DFT results

Crystal	System	Functional	Remark	log10 of the net rate per site in s⁻¹ at 150 °C, ignoring competing reactions	log10 of the net rate per site in s⁻¹ at 250 °C, ignoring competing reactions	log10 of the net rate per site in s⁻¹ at 350 °C, ignoring competing reactions
a-SiO2 slab with 4.1 surface OH per nm²	reaction [C2H3O2]* + Ru(acac)2(CO)2 → [C2H3O2]Ru(acac)2(CO)* + CO (Ru(acac)2(CO)2 = bis(acetylacetonato)dicarbonylruthenium) at a full inhibitor layer of acetic acid (bound by AcOH + OH* → C2H3O2* + H2O; 3.4 per nm²), less one molecule per cell,, 10 Pa gas pressure, 1.45 nm² cell	transition-state theory on ωB97M-V//r2SCAN+rVV10	not checked against measurements; an unconfirmed saddle; one patch of a glass that a learned potential made; the separated products may be too high; the slab has a lower form; with estimated vibrations	-17.9	-15.2	-13.3